Computed values

formula  space group  case  theory  density [g/cm³]  mean distance to the nearest neighbour [Å]  lattice constant a [Å]  lattice constant b [Å]  lattice constant c [Å]  β of the conventional cell [°]
ordered Sn0.5Ge0.5S0.25Se0.75  Pm  superlattice with 2/2 periodicity  rev-vdW-DF2  5.442  2.617  4.462  3.980  11.20  90.19